Calculated properties

[DFT (PBEsol)] chalcopyrite LiGaTe₂ (I4̄2d), Al on the Ga site, substitution level 1/10: substitution energy E_sub = -0.30 eV
[DFT (PBE)] R8 Ge (R-3), (11-20) surface, 6.2 Å film, hydrogen-capped: valence band maximum below the vacuum level = 4.81 eV
[DFT (PBEsol)] Ge1 Mg3 O8 Si1 Zn1 (P3m1): aggregate shear-wave velocity VS = 3.351 km s⁻¹, θD from elastic constants = 507.5 K
[DFT (r2SCAN)] Si4 Sn1 (R3m), Co on the Si site (site 8 of 8), substitution level 1/32 (remark: doubtful: the moment doesn't fit the electron count, so bands are partly filled on this k-mesh): net spin magnetisation per cell = 0.509 μ_B, largest local spin magnetic moment μ_spin = 0.580 μ_B
[DFT (PBE)] bcc Ta, (110) surface, film thickness 9.3 Å: electronic DOS in a window of about ±0.2 eV centered on the Fermi energy = 1.270 states/eV per atom
[PBE+D3] I6 Pb1 Sn1 (R3), 2D slab, 2-layer stack: calculated E_gap = 0.57 eV
[DFT (PBEsol)] B2SbAs (P-4m2) (remark: doubtful: it includes the strain energy of another functional's geometry): formation energy referenced to the F4̄3m phases of BAs and BSb = 61.49 meV atom⁻¹
[DFT (PBE)] wurtzite MgTe, (101̄0) surface, film thickness 7.9 Å: valence band maximum below the vacuum level = 5.87 eV
[rev-vdW-DF2] Os (P63/mmc), (10-10) surface, 11.8 Å film: work function = 4.88 eV [experimental value: work function 5.34 eV (single crystal, (10-10) face)]
[PET-OMat-S+D3(BJ) (machine-learned potential)] Cd4S2TeSe (I-42m): G_VRH = 13.67 GPa, E_Hill = 37.67 GPa, frequency of the highest optical mode at Γ in the computed cell = 267.6 cm⁻¹, formation energy referenced to the P4̄m2 phases of Cd₂SSe and Cd₂STe = 1.194 meV atom⁻¹, ν (Hill average) = 0.378, polycrystalline P-wave velocity = 3.630 km s⁻¹
[SevenNet-0+D3(BJ) (machine-learned potential)] In2 S1 Se1 (P3̄m1), 2D slab, number of layers: 1: E_f = -0.48 eV/atom
[Buckingham (force field)] O2 Ti1 (Pnma), (010) surface, film thickness 3.8 Å (remark: doubtful): surface energy = 0.83 J m⁻² [experimental value: O2 Ti1 (rutile, P42/mnm): mean surface energy 2.2 J/m² (surface enthalpy)]